First-principles data

PBEsol ΔSCF on r²SCAN+rVV10 geometries run on clean monoclinic HfO2(-111) surface, surface Hf atom (bonded to 6 O, and to C of the adsorbate; 1.1 Å below the adsorbate-free surface's top heavy atom) beside intact adsorbed CO, surface coverage 0.76 nm⁻² (remark: its lab check passed, but had no case like this; its calibration, in a metal, may not carry over; less sure for a transition metal in a compound) finished: binding energy Eb of the hafnium 4f7/2 level with respect to the vacuum level of the surface without adsorbates (calibrated to one measured line) = 21.48 eV